With r2SCAN-D4//ωB97X-D3(BJ), we obtain for the gas-phase oxidative addition Pt(CH3)2 + H2S → PtH(CH3)2(SH) (remark: the same calculation in ωB97M-V missed its lab check on transition metals' reaction enthalpies; a species has a lower, rearranged form; the path may end in a higher isomer of the product) a reaction enthalpy at 298 K of -81.0 kJ/mol. Calculations on the reaction Si-C + HCl → Si-Cl + H-C of one molecule with one Si-C bond in amorphous SiOCN with 11% H (modelled as Si40O40N18C10H14) (at one 2.03 Å bond picked for a low transition state, with the attacked Si bonded to 1 O, 1 N and 2 C, and the leaving C to 4 Si at angles of 99°, 115° and 116° to the bond) with r2SCAN+rVV10 (remark: the glass is a bond-switching model; the highest of 2 saddles) yield a zero-point correction to the transition-state energy (relative to the free gas and the empty glass) of -0.02 eV. With r2SCAN+rVV10 on rev-vdW-DF2 geometries, we obtain for an ordered monolayer of the carboxylic acid C5H10O2 (R-COOH → RCOO* + ½ H2, R = butyl) on bare Ti(0001) (3.85 molecules per nm², 2 per cell) (remark: not checked against measurements; r2SCAN+rVV10's magnetism here may be an artefact; a carboxylate has bent over, and binds through its carbon too; without spin, though the layer may be magnetic) a reaction energy per molecule (from the uncoated surface and the gas, negative if favourable) of -5.65 eV. With DFT (r2SCAN), we obtain for an O atom (bonded to 1 In and 2 Ga; 3.25 Å from the defect) at an O vacancy with one H 2.7 Å away (charge -1; as H on metal; the missing O was bonded to 1 In, 1 Ga and 1 Zn; the metals nearest to the vacant site are In at 1.3 Å, Ga at 1.6 Å, Zn at 2.7 Å, In at 3.1 Å and Ga at 3.4 Å) in a-InGaZnO4 (cooling rate 270 K/ps) (remark: not checked against measurements; a learned potential made the glass; metals trap two of the electrons, and in HSE06 such forms are almost never as stable as charge +1; without the cell's charged background, about 0.2 eV higher per unit of positive charge; with the core hole its sign may differ) an initial-state O 1s binding-energy shift (relative to its element's mean in the defect-free film) of -0.04 eV and an initial-state O 1s binding-energy shift (relative to the same atom without the defect) of -0.04 eV. Calculations on an O atom (bonded to 1 Ta at 1.99 Å and 2 Hf at 2.11 to 2.34 Å; 2.6 Å from the defect's centre; 1.9 Å into the amorphous HfO2 from the electrode's outer plane) at O on N's site (0.9 Å outside the electrode's outer plane) in a stack of amorphous HfO2 between TaN(001) electrodes with 4.8 more O per nm² with r2SCAN ΔSCF (remark: atoms' shifts narrowly missed their lab check; one small model of the interface; the stack has a lower, rebuilt form; the shift's zero is unsure by a few tenths of an eV) yield a core-level O 1s binding-energy shift (relative to the mean line 3 to 5.5 Å from the metal in the amorphous HfO2 without the defect) of -0.90 eV. Calculations on the insertion channel of the gas-phase GeH2 + Al(CH3)2Cl reaction leading to Al(GeH2CH3)(CH3)Cl with ωB97X-D3(BJ) yield a reaction entropy at 298 K and 1 bar of -153.5 J/(mol K) and a zero-point contribution to the reaction enthalpy of 17.0 kJ/mol. With r2SCAN ΔSCF on r2SCAN+rVV10 geometries, we obtain for a C atom (in C2H8N, which has no bond to the surface; bonded to 3 H and N; one of 2 alike) of reacted HNMe2 (turned into C2H8N (with H from the slab, with no bond to the surface)) on TiO2(001) (anatase, hydroxylated, terminal OH at 4.7 nm⁻²) (adsorbed at a surface density of 0.78 × 10¹⁴ per cm²) (remark: not checked against measurements; the real surface's full reconstruction is left out; other products may be lower) a core-level C 1s binding-energy shift (relative to C bonded to 3 H and N in gaseous HNMe2) of 1.06 eV, an initial-state part of the C 1s shift (relative to C bonded to 3 H and N in gaseous HNMe2) of 2.13 eV and a final-state (screening) part of the C 1s shift (relative to C bonded to 3 H and N in gaseous HNMe2) of -1.07 eV. Calculations on the 6-cation-layer rutile (P42/mnm) TiO2(110) slab in vacuum (2×1 cell, bare, 1 Ba_Ti + 1 V_O per 38 Å² cell, dopants in the second cation layer) with PBEsol on r2SCAN+rVV10 geometries (remark: not checked against measurements) yield a solution energy (taking up rock-salt BaO and giving off rutile TiO2) of 0.068 eV per Ba and a change on doping in the vacuum-level step (face near the dopants minus far face) of 0.29 eV. Calculations on interstitial H next to interstitial O in monoclinic HfO2 (P21/c) (net spin 1 μB at charge +2 and 0 μB at charge +1, in a metastable form at charge +1) with DD-r2SCAN (remark: the pair isn't bound at some charges; one charge is only metastable; from an extrapolated curve; such values missed their lab check) yield a relaxation energy (charge +2, from the geometry of charge +1) of 1.44 eV. Calculations on a Bi_{Y} center in cubic yttria (Ia-3) (yttrium site having 6 oxygen neighbours, mean distance 2.28 Å, excess of spin-up over spin-down worth 0 μB at charge +2 and 1 μB at charge +1) with hybrid DFT (HSE06) (remark: one charge is never the lowest (negative U)) yield a transition level above valence band (+2/+1) of 1.94 eV and a transition level below conduction band (+2/+1) of 3.72 eV. Calculations on non-polar orthorhombic (Pbcn) ZrO2 with N on 3.12% of the anion sites and Cl on 3.12% of the anion sites (stress-free, Zr32O60N2Cl2 cell) with r2SCAN+rVV10 yield an effective coordination number of Zr of 5.6, a mean bond length of Zr of 2.099 Å, an effective coordination number of O of 2.8, a mean bond length of O of 2.097 Å, an effective coordination number of N of 3.9 and a mean bond length of N of 2.154 Å. With DFT (r2SCAN), we obtain for a single interstitial Ru atom in a-Sc2O3 (net charge 0, mean of per-cell minimum-energy sites) (remark: this method missed its lab check; a learned potential made the glass) a distance from Ru to its nearest atom of 2.08 Å.